Simulation summary

crystal & space group & method & modulus of elasticity in shear [GPa] & Young's modulus of elasticity [GPa] \\
\hline
trigonal Ta$_{5}$Au$_{6}$C$_{4}$ & P$\bar{3}$m1, No. 164 & r2SCAN & 85 & 225 \\
orthorhombic Sc$_{5}$AsSe$_{4}$ & Immm, No. 71 & r2SCAN & 49 & 125 \\
monoclinic MnSb$_{2}$S$_{4}$ & C2/m, No. 12 & r²SCAN+rVV10 & 12 & 31 \\
rhombohedral NdCuO$_{3}$ & R$\bar{3}$c, No. 167 & r²SCAN+U & 89 & 229 \\
triclinic Cu$_{3}$Si$_{4}$O$_{10}$(OH)$_{2}$ & P$\bar{1}$, No. 2 & r²SCAN+U+rVV10 & 35 & 87 \\
orthorhombic Sc$_{2}$Ge & Pnma, No. 62 & r2SCAN & 43 & 107 \\
MgGe4Te2 & R-3m & r²SCAN+rVV10 & 27 & 69 \\
trigonal Pa$_{2}$ZrN$_{3}$ & P$\bar{3}$m1, No. 164 & r2SCAN & 121 & 311 \\
rhombohedral Li$_{3}$LaPt$_{2}$In$_{2}$ & R$\bar{3}$m, No. 166 & r2SCAN & 14 & 40 \\
trigonal Pd$_{2}$PtAl$_{6}$ & P$\bar{3}$m1, No. 164 & r2SCAN & 39 & 105 \\
rhombohedral YGeTe$_{3}$ & R$\bar{3}$, No. 148 & r2SCAN & 11 & 27 \\
Ni5Ir2Al5Si3 & R3m & r2SCAN & 61 & 165 \\